Computed values

| compound | space group | theory | V/N [Å3/atom] |
|---|---|---|---|
| K2TiP2 | Ibam | DFT (PBE) | 29.8 |